First-principles data

BeTe (F-43m) (in shear on (111) along [11-2], other stresses relaxed) was studied in RPBE, where its τ_true at shear strain γ = 42% equals 6.53 GPa, its τ_true at shear strain γ = 44.2% equals 6.56 GPa, its τ_true at shear strain γ = 45.5% equals 6.57 GPa and its τ_true at shear strain γ = 46.4% equals 6.53 GPa.
Within r2SCAN with HSE06 band edges, an interstitial titanium atom in MgZn7Se8 (F-43m) (alloy with an ordered atomic arrangement) (remark: a lower state may be missing) is found to have a zero-phonon line for hole capture in charge state +1 of 1.49 eV, a reorganization energy for hole capture by the q = +1 defect of 0.29 eV, a mean energy of the phonons coupled to hole capture by a centre of charge +1 of 24 meV, a S (Huang–Rhys, lower bound) for h⁺ capture at q = +1 of 12.2, a classical hole capture barrier (q = +1) of 1.22 eV and a photoluminescence linewidth at 300 K for recombination of a valence-band hole with the defect in charge state +1 of 0.30 eV.
An O atom (bonded to 3 In; 3.35 Å from the defect) at interstitial H (charge +1; as a hydroxyl; nearest metals Zn at 2.4 Å, In at 2.6 Å, In at 2.7 Å, In at 3.0 Å and In at 3.1 Å) in amorphous In-Zn oxide (In:Zn = 5:1) was studied in DFT (r2SCAN) (remark: such values missed their lab check; a learned potential made the glass), where its ¹⁷O NMR quadrupolar coupling parameter C_Q equals 5.99 MHz and its EFG asymmetry parameter η equals 0.34.
the reactant adduct in the vapor-phase ligand-exchange step AlF3 + SiCl(CH3)3 → AlClF2 + SiF(CH3)3 (multiplicity: singlet) was studied in ωB97M-V//ωB97X-D3(BJ) (remark: not checked against measurements), where its relative enthalpy ΔH at 298 K (isolated reactants taken as zero) equals -83.9 kJ mol⁻¹.